Simulation summary

When Pt in place of one Al atom 2.4 Å below the Al(111) surface is calculated with BEEF-vdW on rescaled rev-vdW-DF2 geometries (remark: the same calculation in rev-vdW-DF2 missed its lab check on pure metals), the substitutional formation energy E$_{form}$ (Pt supplied by solid platinum, Al removed to solid aluminum) is -1.75 eV.